BN [F-43m], Sn substituting for B, 1 in 27
functional: DFT-r2SCAN
substitution energy: 13.60 eV

Mg<sub>2</sub>YPt<sub>9</sub> [#123], Ag-for-Mg substitution (Ag<sub>Mg</sub>), 1 in 4
functional: MACE-MPA-0 (machine-learned potential)
substitution energy: 2.62 eV

AgAl6 [R-3m], Pb substituting for Ag, 1 in 4
functional: DFT (LDA)
remark: doubtful: it includes the strain energy of another functional's geometry
substitution energy: 1.58 eV

PtNi3CuAl3 [P4mm], Ag substituting for Pt, 1 in 4
functional: DFT-PBEsol
substitution energy: 1.23 eV

RuSeTe [#14], P-for-Te substitution (P<sub>Te</sub>), 1 in 8
functional: r²SCAN+SOC
remark: doubtful: it includes the strain energy of another functional's geometry
substitution energy: 0.50 eV

hexagonal Laves phase YbOs<sub>2</sub>, Sr-for-Yb substitution (Sr<sub>Yb</sub>), 1 in 12
functional: DFT-PBEsol
substitution energy: 1.82 eV

ZrNi2Si2 [I4/mmm], Ge substituting for Ni, 1 in 10
functional: MACE-MPA-0 (machine-learned potential)
substitution energy: 1.98 eV

MnPtCu<sub>2</sub> [#123], Zn-for-Pt substitution (Zn<sub>Pt</sub>), 1 in 8
functional: SevenNet-l3i5 (machine-learned potential)
substitution energy: 0.45 eV

Ag<sub>6</sub>SnSb [#123], Cd-for-Sn substitution (Cd<sub>Sn</sub>), 1 in 4
functional: rMS-RPBEl
remark: doubtful: it includes the strain energy of another functional's geometry
substitution energy: 0.07 eV

orthorhombic lanthanum scandium oxide, Cd-for-Sc substitution (Cd<sub>Sc</sub>), 1 in 8
functional: DFT-HSE06
remark: doubtful: the cell isn't fully relaxed
substitution energy: 9.18 eV

Hg2Zn2SeTe3 [P-4m2], Sb substituting for Zn, 1 in 8
functional: BEEF-vdW
remark: doubtful: it includes the strain energy of another functional's geometry
substitution energy: 1.83 eV

Ti<sub>2</sub>VIr<sub>2</sub>CoAl<sub>2</sub> [#115], Zn-for-Al substitution (Zn<sub>Al</sub>), 1 in 8
functional: DFT-PBEsol
substitution energy: 1.04 eV

Ba<sub>2</sub>Ga<sub>3</sub>Al<sub>4</sub>Ge [#115], Cu-for-Ge substitution (Cu<sub>Ge</sub>), 1 in 4
functional: DFT-HSE06
substitution energy: 0.29 eV

Zr<sub>2</sub>PdNi<sub>3</sub>In<sub>2</sub> [#115], Hf-for-Zr substitution (Hf<sub>Zr</sub>), 1 in 8
functional: r²SCAN+rVV10
substitution energy: 0.04 eV

CaPtSi [#198], Sn-for-Si substitution (Sn<sub>Si</sub>), 1 in 16
functional: DFT (LDA)
remark: doubtful: it includes the strain energy of another functional's geometry
substitution energy: 1.07 eV

ZrTiMoCu [#216], Mn-for-Ti substitution (Mn<sub>Ti</sub>), 1 in 8
functional: vdW-DF2
remark: doubtful
substitution energy: 0.93 eV